| compound | symmetry | case | theory | remark | result |
|---|---|---|---|---|---|
| In4AlGa3P6As2 | Pm | -2.4% biaxial strain in the (001) plane, other dimensions held | GGA-PBE | - | nearest-neighbor distance averaged over all atoms 2.434 Å; minimum first-shell distance around Ga 2.359 Å; longest Ga bond length in the first coordination shell 2.421 Å |
| elemental silicon | - | 2D slab | GGA-PBE | - | nearest-neighbor distance averaged over all atoms 2.252 Å; thickness excluding van der Waals radii 0.000 Å; cell length a 3.901 Å; mean Si-site bond distance (CN = 3) 2.252 Å |
| NbS7SeW3 | Pm | +2% biaxial strain in (001), no Poisson relaxation | PBE+D3(BJ) | - | nearest-neighbor distance averaged over all atoms 2.435 Å; minimum first-shell distance around W 2.414 Å; longest W bond length in the first coordination shell 2.554 Å |
| niobium(IV) telluride | Pa-3 | in the ReTe2 lattice | GGA-PBEsol | - | nearest-neighbor distance averaged over all atoms 2.661 Å; mean Nb-site bond distance (CN = 6) 2.661 Å |
| INbP | P-6m2 | in the CrPI lattice | rev-vdW-DF2 | - | nearest-neighbor distance averaged over all atoms 2.655 Å; mean Nb-site bond distance (CN = 6) 2.655 Å |
| LaO8ScTa2 | P2 | in the LaYTa2O8 lattice | GGA-PBE | - | nearest-neighbor distance averaged over all atoms 2.011 Å; mean Sc-site bond distance (CN = 8) 2.453 Å |
| AlS2Se2Ta | - | 2D slab | GGA-PBE | - | nearest-neighbor distance averaged over all atoms 2.469 Å; thickness excluding van der Waals radii 3.033 Å; cell length a 3.480 Å; lattice parameter b 6.241 Å; mean Al-site bond distance (CN = 5) 2.483 Å |
| O2Rb2Sn | P212121 | -1.5% biaxial strain in (001), no Poisson relaxation | GGA-PBE | - | nearest-neighbor distance averaged over all atoms 2.371 Å; minimum first-shell distance around Sn 2.027 Å; longest Sn bond length in the first coordination shell 2.112 Å |
| GeRu2Si | P21 | -3% biaxial strain in (001), no Poisson relaxation | GGA-PBEsol | - | nearest-neighbor distance averaged over all atoms 2.378 Å; minimum first-shell distance around Ge 2.400 Å; longest Ge bond length in the first coordination shell 2.954 Å |
| Ge7Si | Pmm2 | +3% biaxial strain in (100), no Poisson relaxation | GGA-PBEsol | - | nearest-neighbor distance averaged over all atoms 2.480 Å; minimum first-shell distance around Si 2.459 Å; longest Si bond length in the first coordination shell 2.468 Å |
| zinc(II) oxide | - | +1.5% biaxial strain in (0001), no Poisson relaxation | GGA-PBE | - | nearest-neighbor distance averaged over all atoms 2.024 Å; minimum first-shell distance around Zn 2.024 Å; longest Zn bond length in the first coordination shell 2.030 Å |
| AlLa2O6Sc | Fm-3m | in the La2FeAlO6 lattice | GGA-PBEsol | - | nearest-neighbor distance averaged over all atoms 2.016 Å; mean Sc-site bond distance (CN = 6) 1.983 Å |
| delta-molybdenum mononitride | P63mc | [1-100] axis strained uniaxially by -3% | r²SCAN | doubtful: the cells may differ in a second way, such as a distortion that only some of them made, so their differences needn't come from the stated change | nearest-neighbor distance averaged over all atoms 2.149 Å; minimum first-shell distance around Mo 2.133 Å; longest Mo bond length in the first coordination shell 2.221 Å |
| FePdPt2 | Pmmm | in the FePt2Ni lattice | GGA-PBEsol | - | nearest-neighbor distance averaged over all atoms 2.614 Å; mean Pd-site bond distance (CN = 12) 2.664 Å |
| CdHgO2 | P4/mmm | +2.4% biaxial strain in (001), no Poisson relaxation | GGA-PBE | - | nearest-neighbor distance averaged over all atoms 2.415 Å; minimum first-shell distance around O 2.415 Å; longest O bond length in the first coordination shell 2.488 Å |
| CdO8W2Zn | P2 | [010] axis strained by +3%, remaining dimensions unchanged | GGA-PBEsol | - | nearest-neighbor distance averaged over all atoms 1.896 Å; minimum first-shell distance around Cd 2.207 Å; longest Cd bond length in the first coordination shell 2.393 Å |
| Mg3SeTe2 | P3m1 | +1% biaxial strain in the (0001) plane, other dimensions held | GGA-PBEsol | - | nearest-neighbor distance averaged over all atoms 2.692 Å; minimum first-shell distance around Mg 2.580 Å; longest Mg bond length in the first coordination shell 2.799 Å |
| HgCdSTe | R3m | on the lattice of HgZnSTe | r²SCAN | - | nearest-neighbor distance averaged over all atoms 2.544 Å; mean Cd-site bond distance (CN = 4) 2.573 Å |
| AlAs2I2V | Cm | [010] axis strained by -4.5%, remaining dimensions unchanged | PBE+D3(BJ) | - | nearest-neighbor distance averaged over all atoms 2.560 Å; minimum first-shell distance around As 2.438 Å; longest As bond length in the first coordination shell 2.579 Å |
| CaZn5 | P6/mmm | on the lattice of CaPt5 | GGA-PBE | - | nearest-neighbor distance averaged over all atoms 2.767 Å; d_avg (Zn site to first-shell neighbours) 2.700 Å |
| MoO6Te | - | 2D slab | GGA-PBEsol | - | nearest-neighbor distance averaged over all atoms 1.820 Å; thickness excluding van der Waals radii 6.373 Å; cell length a 3.746 Å; lattice parameter b 3.801 Å; mean Te-site bond distance (CN = 5) 1.934 Å |
| w-BN | P63mc | +3% biaxial strain in the (0001) plane, other dimensions held | GGA-PBEsol | - | nearest-neighbor distance averaged over all atoms 1.577 Å; minimum first-shell distance around N 1.577 Å; longest N bond length in the first coordination shell 1.601 Å |
| W2C | P-3m1 | on the lattice of Ta2C | GGA-PBEsol | - | nearest-neighbor distance averaged over all atoms 2.164 Å; mean W-site bond distance (CN = 3) 2.164 Å |
| O6PbSn2Sr | Pmm2 | in the BaPbSn2O6 lattice | GGA-PBE | - | nearest-neighbor distance averaged over all atoms 2.183 Å; mean Sr-site bond distance (CN = 12) 2.917 Å |
| HfPtSe2Te2 | - | 2D slab, biaxial in-plane strain ε = +1.5% | DFT-LDA | - | nearest-neighbor distance averaged over all atoms 2.588 Å; thickness excluding van der Waals radii 3.388 Å; minimum first-shell distance around Te 2.644 Å; longest Te bond length in the first coordination shell 2.943 Å |
| Al2CrN3 | Pmmn | in the TiAl2N3 lattice | GGA-PBEsol | - | nearest-neighbor distance averaged over all atoms 2.039 Å; mean Cr-site bond distance (CN = 6) 2.075 Å |
| AuTh | Cmcm | +3% biaxial strain in (001), no Poisson relaxation | r²SCAN | - | nearest-neighbor distance averaged over all atoms 3.057 Å; minimum first-shell distance around Au 2.968 Å; longest Au bond length in the first coordination shell 3.370 Å |
| Ga2InO6Y | Cm | [100] axis strained by +2.4%, remaining dimensions unchanged | GGA-PBE | - | nearest-neighbor distance averaged over all atoms 1.982 Å; minimum first-shell distance around Ga 1.870 Å; longest Ga bond length in the first coordination shell 2.194 Å |
| MgZrO3 | I4/mcm | on the lattice of MgTiO3 | GGA-PBE | - | nearest-neighbor distance averaged over all atoms 2.001 Å; mean Zr-site bond distance (CN = 6) 1.974 Å |
| ZrNBr | - | sheet, -1% biaxial strain in its plane | GGA-PBEsol | - | nearest-neighbor distance averaged over all atoms 2.362 Å; thickness excluding van der Waals radii 6.559 Å; minimum first-shell distance around Zr 2.113 Å; longest Zr bond length in the first coordination shell 2.168 Å |
| Al8Cu6IrRu | Cmmm | [100] axis strained by +1%, remaining dimensions unchanged | GGA-PBE | - | nearest-neighbor distance averaged over all atoms 2.589 Å; minimum first-shell distance around Cu 2.582 Å; longest Cu bond length in the first coordination shell 3.112 Å |
| gallium(II) telluride | - | 2D slab, in-plane uniaxial ε = +4%, ⊥ shortest lattice translation, other dimensions kept constant | GGA-PBEsol | - | nearest-neighbor distance averaged over all atoms 2.554 Å; thickness excluding van der Waals radii 5.282 Å; minimum first-shell distance around Ga 2.414 Å; longest Ga bond length in the first coordination shell 2.708 Å |